DFT results

The Mg_{B}–Mg_{B} pair in c-boron nitride (charge -1, spin 1/2, about C2v symmetry, nucleus: N with 3 B at 1.51 to 1.53 Å and 1 Mg at 1.84 Å, 2.75 Å from the atom with the most spin, mean of 2 alike) was studied in r²SCAN on HSE06 geometries, where its ¹⁴N NQCC equals -2.53 MHz and its Voronoi spin population of the atom equals 0.106 electrons.

Be on Al's site next to a vacancy of N in wurtzite AlN (P63mc) (charge +1, spin 1/2, about Cs symmetry, nucleus: N with 4 Al at 1.85 to 1.91 Å, 1.85 Å from the atom with the most spin, mean of 2 alike) was studied in r²SCAN on HSE06 geometries, where its ¹⁴N NQCC equals 0.52 MHz and its Voronoi spin population of the atom equals 0.029 electrons.

Within r²SCAN on HSE06 geometries, B on Ga's site next to Mn on Ga's site in wurtzite GaN (P63mc) (charge -1, spin 5/2, about C1 symmetry, nucleus: N with 3 Ga at 1.91 Å and 1 Mn at 2.08 Å, 2.08 Å from the atom with the most spin) is found to have a ¹⁴N NQCC of -1.52 MHz and a Voronoi spin population of the atom of 0.078 electrons.

The Ga_{Zr}–N_{O} pair in m-zirconium dioxide (charge -1, spin 1/2, on the O site with 3 Zr at a mean 2.09 Å, about C1 symmetry, nucleus: N with 1 Ga at 1.98 Å and 2 Zr at 2.20 to 2.21 Å, part of the defect and with the most spin) was studied in r²SCAN on HSE06 geometries (remark: this charge is never the stable one), where its ¹⁴N NQCC equals 5.67 MHz and its Voronoi spin population of the atom equals 0.880 electrons.